Calculated properties

[r²SCAN] Ru2CrGa (P4/mmm): states at the Fermi level = 0.44 per eV per atom
[r²SCAN] orthorhombic NaZnSiO₃(OH) (#19): electrons per atom (filled shells, O 2p) = 5.2, band centre from the valence band top (filled shells, O 2p) = -2.66 eV
[r²SCAN] tetragonal YbFe₂P₂ (#139): energy of formation = -0.8 eV per atom
[r²SCAN] Ti6CrRu5 (Immm): mean Bader charge (Ti) = 1.38 e, mean Bader charge (Cr) = -0.30 e, mean Bader charge (Ru) = -1.59 e
[r²SCAN] tetragonal LaMnCoGe₂ (#119) (remark: metallic, and in good metals electrons carry most of the heat): bulk over shear modulus = 1.36, longitudinal sound speed = 5.02 km/s, transverse sound speed = 3.06 km/s, mean sound speed = 3.38 km/s, Debye temperature = 381 K, minimum lattice thermal conductivity = 0.89 W/(m K)
[r2SCAN+rVV10] orthorhombic Sc₃SbTe₂ (#71): reflectance (450 nm) = 32 %, reflectance (550 nm) = 29 %, reflectance (633 nm) = 28 %, reflectance (650 nm) = 28 %
[r²SCAN] Y2Au3Sn (Pmm2): wavelength (dip in reflectance) = 680 nm, reflectance (dip in reflectance) = 50 %
[r²SCAN] CaRh6Bi4 (P-6m2): mean Bader basin volume (Ca) = 14.3 Å³, mean Bader basin volume (Rh) = 19.2 Å³, mean Bader basin volume (Bi) = 21.7 Å³
[r²SCAN] VMnRuPt (Pmmm): states at the Fermi level per eV per atom of its element (V 3d) = 1.26, states at the Fermi level per eV per atom of its element (Mn 3d) = 0.84, states at the Fermi level per eV per atom of its element (Ru 4d) = 1.10, states at the Fermi level per eV per atom of its element (Pt 5d) = 0.56
[r²SCAN] Fe2MnGa (Immm): interband ε2 (3 eV) = 12, interband ε2 (5 eV) = 6.8
[r2SCAN shifted to the HSE06 gap] Pb(BF4)2 (C2/m): refractive index at 589 nm (perpendicular to the ab plane) = 1.52, refractive index at 589 nm (along a) = 1.53, refractive index at 589 nm (along b) = 1.53
[r²SCAN] monoclinic Sr₃Ni₂Zn₄ (#12): elastic constant (C46) = -3.4 GPa
[r²SCAN] triclinic Ag₂Cr₂O₇ (#2): energy above hull = 0.0 meV/atom, cohesive energy = 4.35 eV/atom, density = 4.75 g/cm³ [measured: density = 4.77 g/cm³ (298 K)]
[r2SCAN+U] Sr2AcCoO5 (I4/mcm): mean field temperature = 9.5 K, Curie Weiss temperature = -10 K, magnon bandwidth = 1.3 meV, fastest magnon speed = 1.0 km/s, slowest magnon speed = 0.13 km/s
[r2SCAN + SOC] cubic Co₃FeS₄ (#215): orbital moments (spins along a, Co) = 0.082 μB, orbital moments (spins along a, Fe) = 0.022 μB
[r2SCAN+U] monoclinic LiV₂O₂F₃ (#9): nearest neighbours (Li–F) = 1.79 Å, nearest neighbours (V–O) = 1.90 Å
[r2SCAN+rVV10] orthorhombic ordered SnTe₀.₅Se₀.₅ (#26): gap slope with pressure = -143 meV/GPa, computed gap slope with log volume = 3.85 eV, computed least direct gap slope with log volume = 2.13 eV, hydrostatic bulk modulus = 26.9 GPa
[r²SCAN] Ag3OF2 (C2/m): largest spin moment within a sphere = 0.34 μB
[r²SCAN] monoclinic Mg₁₆AuAl₁₂ (#8) (remark: metallic, and in good metals electrons carry most of the heat): bulk over shear modulus = 2.07, longitudinal sound speed = 5.86 km/s, transverse sound speed = 3.17 km/s, mean sound speed = 3.54 km/s, Debye temperature = 392 K, minimum lattice thermal conductivity = 0.94 W/(m K)
[r²SCAN] Mg4ZrPd5 (P4/mmm): nearest neighbours (Mg–Pd) = 2.73 Å, nearest neighbours (Zr–Pd) = 2.89 Å
[r2SCAN+rVV10] monoclinic Rb₃YCl₆ (#15): energy above hull = 0.0 meV/atom, cohesive energy = 4.00 eV/atom, density = 2.99 g/cm³
[r2SCAN+rVV10] C10H8BrN (P21/c): electron density of states mass = 2.4 m_e, effective density of conduction states at 300 K = 9.5e+19 per cm³, distance to the next conduction band = 0.00 eV, hole mass = 12 m_e, hole density of states mass = 8.9 m_e, effective density of valence states at 300 K = 6.6e+20 per cm³
[r²SCAN] cubic NbVMn₄ (#216): log moment slope with log volume = 2.07, hydrostatic bulk modulus = 95.7 GPa
[r²SCAN] orthorhombic Rh₃PtSi₂ (#26): absorption of a small sphere in water (400 to 700 nm) = 15 μm²/μm³, absorption of a small sphere in water (700 to 1350 nm) = 5.0 μm²/μm³